Ni (space group P63/mmc) / PBEsol, harmonic / lowest non-acoustic phonon frequency at Γ using the PBEsol functional (negative values denote imaginary modes) 106 cm-1 / highest zone-centre vibrational frequency in PBEsol neglecting LO–TO splitting 311 cm-1 / min ωph(q) over cell-doubling q (PBEsol, < 0 if imaginary) 59 cm-1 / PBEsol minimum phonon frequency ω_min (negative if imaginary, otherwise set to 0) 0 cm-1 / upper edge of the PBEsol phonon spectrum 311 cm-1 / average phonon wavenumber in GGA-PBEsol 212 cm-1
K₂Ca₇ (space group No. 164) / PBEsol, harmonic / lowest non-acoustic phonon frequency at Γ using the PBEsol functional (negative values denote imaginary modes) 16 cm-1 / highest zone-centre vibrational frequency in PBEsol neglecting LO–TO splitting 155 cm-1 / min ωph(q) over cell-doubling q (PBEsol, < 0 if imaginary) 6 cm-1 / PBEsol minimum phonon frequency ω_min (negative if imaginary, otherwise set to 0) 0 cm-1 / upper edge of the PBEsol phonon spectrum 159 cm-1 / average phonon wavenumber in GGA-PBEsol 99 cm-1